First-principles data

As2SrZn2 (#164), zinc on the arsenic site | r2SCAN with HSE06 band edges | charge-state transition level (2+/+) referenced to the VBM 0.03 eV | charge-state transition level (2+/+) under the CBM 1.12 eV | charge-state transition level (+/0) referenced to the VBM 0.39 eV | charge-state transition level (+/0) under the CBM 0.76 eV | charge-state transition level (0/−) referenced to the VBM 0.60 eV | charge-state transition level (0/−) under the CBM 0.54 eV
F3InSn (#8) | r2SCAN+rVV10 | exfoliation energy (E_exf) 15.7 meV/Å² | exfoliation energy 58 meV per atom | ΔV_vac across the monolayer 0.42 eV
Ba2HfO4 (#139), interstitial oxygen, defect formation energy minimized over growth conditions | r2SCAN with HSE06 band edges | E_form (E_F at midgap) 1.57 eV
(010) BiCaO5P surface (#2), O-terminated, with P beneath, from the bulk band edges | HSE06 | ionization energy 8.24 eV
ordered ZnGe0.5Si0.5P2 (#82), neutral zinc-site vacancy, lattice site 2a (0 0 0), μ_Zn at the Zn-rich limit | r2SCAN | E_f 3.42 eV
AgAu2Sc3 (#123), neutral gold-site vacancy, gold-rich environment | r2SCAN | energy of formation with atoms fixed at their unrelaxed positions 2.22 eV | change in total magnetic moment 0.0 Bohr magnetons
W0.872Hf0.128S2 (#160), statistically disordered mixed crystal | r2SCAN+rVV10 (remark: The semilocal gap was 0.10 eV narrower at other k-points than at the end members' valleys, so the gap is too wide by about that) | mean atomic volume 18.4 A^3/atom
TiP-type PZr, dilute solid solution of copper | r2SCAN (remark: it replaces Zr; with a chemical potential of -2.98 eV for the replaced atom) | heat of solution with respect to the pure elemental solute 0.56 eV
(101) Ge4In6Y11 surface (#139), terminated by 2 In, with Y beneath | r2SCAN | perpendicular relaxation of the outermost indium atoms away from the slab's central plane -0.31 Å
(110) ordered GaAs0.75P0.25 surface (#215), Ga2As2-terminated, with Ga2AsP beneath and, on the other side, Ga2AsP-terminated, with Ga2As2 beneath | r2SCAN | average surface energy of the two slab faces 0.76 J m⁻² | unoccupied surface-state depth (E_c − E_ss) 0.12 eV | mean direction-averaged surface stress (tensile positive) 0.6 N/m
(110) V5W3 surface (#65), VW-terminated, with VW and VW beneath | r2SCAN | WF 4.00 eV
InGeS3 (P-31m), Cl on S's site, in the growth that favours it most | r2SCAN+rVV10 with HSE06 band edges (remark: further charges may be stable) | ΔE_f(q = +1) with the Fermi energy at the VBM -0.41 eV | ΔE_f(q = -1) with the Fermi energy at the VBM 2.46 eV | ΔE_f(q = -3) with the Fermi energy at the VBM 7.20 eV
Fe2AlB2 (Cmmm), (001) surface, ending in half a plane of Fe over AlB2 | r2SCAN | directionally averaged tensile surface stress 0.4 N/m
InLiMo3O8 (#156), indium on the molybdenum site, defect formation energy minimized over growth conditions | r2SCAN with HSE06 band edges (remark: further charges may be stable) | E_form (E_F at midgap) 2.44 eV
(100) O6PtSbSr2 surface (#12), Sr-terminated, with O beneath | r2SCAN (remark: The ionisation energy lies outside the usual range, so it may be wrong) | surface energy γ 1.38 J m⁻²
(100) CrFe2Si surface (#225), terminated by 2 Fe, with CrSi beneath | r2SCAN | WF 4.40 eV
rock-salt CaS (Fm-3m), Y on Ca's site | r2SCAN with HSE06 band edges | charge-state transition level (+/0) referenced to the VBM 3.37 eV | charge-state transition level (+/0) under the CBM 0.05 eV
YCuSe2 (C2/m), interstitial Se | r2SCAN with HSE06 band edges (remark: further charges may be stable) | unpaired-spin count for q = 0 0.00 | unpaired-spin count for q = -1 1 | unpaired-spin count for q = -2 0.00
Ga2Te3 (#9), iodine replacing tellurium, 4a (0.13, 0.42, 0.36) | r2SCAN+rVV10 with HSE06 band edges | charge-state transition level (+/0) referenced to the VBM 1.08 eV | charge-state transition level (+/0) under the CBM 0.27 eV | charge-state transition level (0/−) referenced to the VBM 1.11 eV | charge-state transition level (0/−) under the CBM 0.24 eV
(111) GeMnRu2 surface (#225), terminated by half a plane of Ge, with Ru beneath | r2SCAN | perpendicular relaxation of the outermost germanium atoms away from the slab's central plane -0.18 Å
CaCo2O4 (Pnma), La on Ca's site | HSE06 (remark: further charges may be stable) | charge-state transition level (+/0) referenced to the VBM 2.33 eV | charge-state transition level (+/0) under the CBM 1.23 eV
(101) O4RhSr2 surface (#139), terminated by half a plane of O, with RhO beneath | r2SCAN | WF 5.29 eV
Ba3(BO3)P (P63/mmc) | r2SCAN | energy above the convex hull 0.0 meV per atom | cohesive energy 5.53 eV atom⁻¹ | theoretical density 4.65 g/cm³
Ta2NbW3Mo6 (Immm), (100) surface, ending in Ta2NbW3Mo6 over Ta2NbW3Mo6 | r2SCAN | WF 4.60 eV
(100) CrS3Sm surface (#62), S-terminated, with Sm beneath, from the bulk band edges | HSE06 (remark: 4f levels left out) | ionization energy 6.03 eV
(010) BiLuO4 surface (#15), terminated by 2 O, with Lu beneath, from the bulk band edges | HSE06 | ionization energy 8.62 eV
CuKS (#62), potassium-site vacancy | r2SCAN+rVV10 with HSE06 band edges (remark: further charges may be stable) | unpaired-spin count for q = 0 1 | unpaired-spin count for q = -1 0.00
beta-GeS2 (#14), sulfur on the germanium site, 4e site (0.34, 0.5, 0.7) | DD-RSH-CAM (remark: further charges may be stable) | charge-state transition level (2+/+) referenced to the VBM 0.49 eV | charge-state transition level (2+/+) under the CBM 3.89 eV | charge-state transition level (+/0) referenced to the VBM 1.87 eV | charge-state transition level (+/0) under the CBM 2.52 eV | charge-state transition level (0/2−) referenced to the VBM 3.01 eV | charge-state transition level (0/2−) under the CBM 1.37 eV
Ga4MgO7 (#15), magnesium-site vacancy, defect formation energy minimized over growth conditions | r2SCAN with HSE06 band edges (remark: further charges may be stable) | E_form (E_F at midgap) 4.50 eV
(210) AlBaGaTe4 surface (#125), terminated by BaTe (out of BaGaAlTe2), with Te, GaAlTe (out of BaGaAlTe2) and Te beneath | r2SCAN+rVV10 | directionally averaged tensile surface stress 0.1 N/m
RhSSn (#14), nitrogen replacing sulfur | r2SCAN with HSE06 band edges | charge-state transition level (+/0) referenced to the VBM 0.02 eV | charge-state transition level (+/0) under the CBM 0.54 eV | charge-state transition level (0/−) referenced to the VBM 0.14 eV | charge-state transition level (0/−) under the CBM 0.42 eV
TiPdSi (Pnma), (100) surface, ending in Ti over Pd | r2SCAN | WF 3.01 eV